Calculated properties

A surface Co atom (bonded to 9 Co, and to Al of the adsorbate; level with the adsorbate-free surface's top heavy atom; one of 3 alike) beside the adsorbed product of the step AlMe* → Al* + Me* (earlier: AlMe3 monomer dissociates at its bond to Me, then the fragment gives Me to the face) on bare Co(0001) (coverage 1.19 per nm²) was studied in RPBE ΔSCF on r2SCAN+rVV10 geometries (remark: its lab check passed, but had no case like this; its calibration, in a metal, may not carry over; the product may have lower forms; about the mean of a spin-split line), where its core-level Co 2p3/2 binding energy (from the Fermi level, calibrated to one measured line) equals 778.21 eV.
A surface Co atom (bonded to H and 7 Si, and to C of the adsorbate; 0.4 Å below the adsorbate-free surface's top heavy atom) beside reacted InMe3 (split into CH3In (on Co and Si), CH3 (on Co and Si) and CH3 (on Si)) on bare CoSi2(111), ending in a Si-Co-Si trilayer (coverage 0.91 per nm²) was studied in PBEsol ΔSCF on r2SCAN+rVV10 geometries (remark: its lab check passed, but had no case like this; its calibration, in a metal, may not carry over; other products may be lower), where its core-level Co 2p3/2 binding energy (from the Fermi level, calibrated to one measured line) equals 778.45 eV.
A Co atom (in C5H5Co; bonded to 5 C, and to 3 Pt of the surface) of the adsorbed product of the step Co(C5H5)(CO)* → Co(C5H5)* + CO* (earlier: CoCp(CO)2 dissociates at its bond to CO) on clean Pt(111) surface (coverage 0.94 per nm²) was studied in r2SCAN ΔSCF on r2SCAN+rVV10 geometries (remark: its lab check passed, but had no case like this; the program warned about the relaxation's electronic state; its calibration, in a metal, may not carry over; the product may have lower forms; less sure for a transition metal in a compound), where its core-level Co 2p3/2 binding energy (from the Fermi level, calibrated to one measured line) equals 778.43 eV.
Within PBEsol ΔSCF on r2SCAN+rVV10 geometries, a Co atom (in C11H10Co2O5; bonded to 4 C and Co, and to O of the surface) of the adsorbed product of the step CCTBA → CO* + C11H10Co2O5* (CCTBA dissociates at its Co-C bond) on Al2O3(0001) (α phase, clean surface) (coverage 0.73 per nm²) (remark: its lab check passed, but had no case like this; its calibration, in a metal, may not carry over; the product may have lower forms; less sure for a transition metal in a compound) is found to have a core-level Co 2p3/2 binding energy (from the vacuum level of the adsorbate-free surface, calibrated to one measured line) of 785.42 eV.